DFT results

[r2SCAN] monoclinic Cu2 Li1 S4 Sb1 in Pc (remark: doubtful: it includes the strain energy of another functional's geometry): formation energy referenced to the Pmn21 phases of Cu3SbS4 and Li3SbS4 = 4.311 meV per atom